r2SCAN predicts that CuYCaSe3 [No. 11] has a formation energy per atom of -1.73 eV atom⁻¹.
r2SCAN predicts that Mn10CuN8 [No. 12] has a volume of 10.3 Å3/atom.
r2SCAN gives Ra2EuWO6 [Fm-3m] an absolute value of the spin moment μS at the Eu site (SOC included) of 6.40 μB and a total spin magnetization with SOC of 6.96 μB per formula unit.
r2SCAN predicts that ZnCaCs2F6 [No. 164] has a formation energy per atom of -3.19 eV atom⁻¹.
r²SCAN+rVV10 predicts that CuAgSe [No. 8] has an elastic stiffness constant C46 of -5.5 GPa.
r²SCAN+rVV10 predicts that C10H10BrO5P [No. 2] has an average C Bader charge of 0.08 e, an average H Bader charge of 0.26 e, an average P Bader charge of 3.63 e, an average O Bader charge of -1.39 e and an average Br Bader charge of -0.04 e.
r²SCAN+U gives RbPu2F7 [Cmmm] a total magnetic moment per atom of 0.00 μ_B/atom.
r2SCAN gives Al4Pd2RhLa [No. 166] an imaginary part of the interband dielectric function at 0.5 eV of 59, an imaginary part of the interband dielectric function at 0.75 eV of 56, an imaginary part of the interband dielectric function at 1 eV of 28, an imaginary part of the interband dielectric function at 1.25 eV of 23, an imaginary part of the interband dielectric function at 1.5 eV of 18 and an imaginary part of the interband dielectric function at 2 eV of 12.
r2SCAN gives InZr4Ge [No. 124] a 4d orbital population per Zr atom (occupied states) of 3.1, an occupied Zr 4d band center relative to the Fermi level of -1.16 eV, a 5s orbital population per In atom (occupied states) of 1.1, an occupied In 5s band center relative to the Fermi level of -5.99 eV, a 5p orbital population per In atom (occupied states) of 2.5 and an occupied In 5p band center relative to the Fermi level of -2.16 eV.
r2SCAN predicts that Ag2CoSc8 [No. 12] has a saturation magnetisation μ_0M_s of 0.044 T and an electron spin polarisation at εF of 64 %.
r²SCAN+rVV10 predicts that C14H14O2 [No. 2] has an E above hull of 165 meV atom⁻¹, a crystal binding energy relative to isolated atoms of 5.03 eV atom⁻¹ and a volumetric mass density of 1.40 g/cm^3.
r2SCAN predicts that Sr2Pd4AsP3 [P-4m2] has a plasma energy of 4.06 eV, a Fermi velocity vF (rms) of 4.95 ×10⁵ m/s, a bulk resistivity × electron mean free path of 17.1 ×10⁻¹⁶ Ω m², a min. plasma freq. of 2.40 eV, an ωp,max of 4.67 eV and a resistivity scaling figure of merit ρλ for the best axis of 13.0 ×10⁻¹⁶ Ω m².